Computed values

We ran hybrid DFT (HSE06) on Ni2CuGa (No. 123) and found that its lowest optical phonon at the zone centre (negative if imaginary) is 143.7 cm⁻¹.
We ran rev-vdW-DF2 on CP2OSe2 (No. 19) and found that its lowest optical phonon at the zone centre (negative if imaginary) is 20.95 cm⁻¹.
When MgGaSiN3 (No. 9) is calculated with MACE-MPA-0 (machine-learned potential), the lowest optical phonon at the zone centre (negative if imaginary) is 170.7 cm⁻¹.
When Y3Pt2Ni3 (No. 189) is calculated with SevenNet-0 (machine-learned potential), the lowest optical phonon at the zone centre (negative if imaginary) is 56.54 cm⁻¹.